First-principles data

Compound, Space group, Theory, Permittivity at 633 nm (ε1), Permittivity at 633 nm (ε2)
LaCa3Si8, P-4m2, r²SCAN, -1.5, 15